Ta2NbMo3 (P4/mmm) by LDA (remark: doubtful: it includes the strain energy of another functional's geometry) -> heat of formation -0.15 eV atom⁻¹
ordered AlP0.5As0.25Sb0.25 (Pmm2) by r2SCAN -> harmonic mean of the directional hole effective masses 0.365 mₑ
Y2Rh4Ga3BC2 (Amm2) by PBEsol -> density of states N(E) averaged over approximately E_F ± 0.4 eV 0.498 states/eV per atom, highest phonon frequency at q = 0 for the cell used in the calculation 990.9 cm^-1
V2TaIr (P42/mmc) by PET-MAD-S 1.6 (machine-learned potential) -> elastic tensor component C44 89.18 GPa, ν_VRH 0.303, polycrystalline P-wave velocity 5.187 km s⁻¹, transverse sound velocity v_t of the polycrystalline aggregate 2.760 km s⁻¹, Debye temperature (elastic) 373.4 K
Hg2CdZnTe4 (I-4) by LDA -> cell volume per atom 32.0 Å^3/atom
Ti3TaCN3 (P4/mmm) by GFN1-xTB (tight binding) -> G_VRH 147.1 GPa, Young's modulus E in the Hill approximation 371.5 GPa, elastic tensor component C11 498.3 GPa, elastic tensor component C12 149.4 GPa, elastic tensor component C13 132.5 GPa, elastic tensor component C33 524.8 GPa
Cs3GaF6 (P-1) by PBEsol -> heat of formation -2.81 eV atom⁻¹
ordered Sc0.5Ga0.5N (Cm), -1% uniaxial strain along [010] by PBEsol (remark: without LO-TO splitting) -> top zone-centre optical mode 700 cm^-1
CsCl-type BaTe, -1.5% biaxial strain in the (001) plane by HSE06 -> calculated E_g (direct) 1.634 eV
Ba2OsInO6 (Fm-3m) by PBEsol (remark: not the ground state) -> total magnetic moment per atom 0.30 μB/atom
PbSi7 (Cmm2) by rev-vdW-DF2 -> density of states N(E) averaged over approximately E_F ± 0.2 eV 0.125 states/eV per atom
ordered Mg0.5Zn0.5Te (Pmc2_1) by evGW0@r2SCAN -> calculated E_g (direct) 3.134 eV
ScLiTe2 (R3m) by HSE06 -> heat of formation -1.36 eV atom⁻¹
Ta2O5 (Cmmm), +3.6% biaxial strain in the (100) plane by PBEsol -> calculated electronic band gap 2.09 eV [observed: unstrained Ta2O5 (phase not stated): band gap 4.1 eV (approximate value)]
Ir3Ga2Al (P4/mmm), +0.75% biaxial strain in the (001) plane by TM -> strain-induced change in total energy 1.866 meV/atom, average in-plane stress (σ_xx + σ_yy)/2 (tensile > 0) 2.707 GPa
MgZnPb2Br8 (C2/m) by HSE06+D3(BJ) -> heat of formation -1.29 eV atom⁻¹
SrNiH6 (R-3m) by AM05 -> electron effective mass 0.40 mₑ
CdZn2SeTe2 (P3m1) by TASK -> harmonic mean of the directional hole effective masses 0.309 mₑ
Ti2NSb (P6_3/mmc) by r2SCAN -> resistivity ρ at 300 K 20.1 μΩ·cm
ordered RbCaAs0.5Sb0.5 (P4mm) by PBEsol -> cell volume per atom 37.0 Å^3/atom
TlNO3 (R3m) by HSE06 -> electron effective mass 1.49 mₑ
Mg4SnSe2Te3 (R3m) by PET-OMAD-S (machine-learned potential) -> elastic tensor component C44 35.29 GPa, ν_VRH 0.260, polycrystalline P-wave velocity 4.225 km s⁻¹, transverse sound velocity v_t of the polycrystalline aggregate 2.407 km s⁻¹, Debye temperature (elastic) 274.3 K
InGaSeTe (P3m1), -1% biaxial strain in the (0001) plane by MACE-MPA-0+D3(BJ) (machine-learned potential) -> strain-induced change in total energy 1.416 meV/atom, average in-plane stress (σ_xx + σ_yy)/2 (tensile > 0) -0.774 GPa
InMnP (P4/nmm) by r2SCAN (remark: without LO-TO splitting) -> top zone-centre optical mode 364 cm^-1